Computed values

InGaAs2 (space group P3m1) by DFT (LDA) → K0 64 GPa
Mg₃PSb (space group P3m1) by PET-MAD-S 1.6+D3(BJ) (machine-learned potential) → frequency of the lowest Γ-point optical mode (negative values denote imaginary frequencies) 122.2 cm-1
WSeTe, sheet, on the lattice of ZrSeTe by DFT (LDA) (remark: doubtful) → CBM depth below vacuum 5.23 eV
Zr₄SiC (space group Imma), -0.8% isotropic strain within the (001) plane by DFT-PBEsol → calculated electronic band gap 0.00 eV
ZnGePAs (space group P3m1) by rSCAN (remark: doubtful: it includes the strain energy of another functional's geometry) → formation enthalpy -0.19 eV atom⁻¹
CaMg₂Sb₂ (calcium magnesium antimonide) (space group P3̄m1) by DFT-PBE (remark: without LO-TO splitting) → highest optical phonon frequency at Γ 241 cm-1
NaTlZn2F6 (space group Pmm2), at 2.5 GPa by DFT-PBE → V/N 13.7 Å^3/atom
K₅MnF₉ (potassium manganese fluoride) (space group Pmc2₁) by DFT-r2SCAN → maximum local spin moment 2.840 μ_B